Computed values

Hg2CdZnS4 (space group I-42m) / HSEsol / theoretical smallest valence-to-conduction band separation at the same k-point: 1.32 eV / theoretical electronic band gap E_g with SOC included: 1.31 eV / crystallographic density D_x: 6.29 g/cm^3 / energy above the convex hull of competing phases: 7 meV atom⁻¹
BaRuO₄ (space group #14) / HSE / theoretical smallest valence-to-conduction band separation at the same k-point: 2.50 eV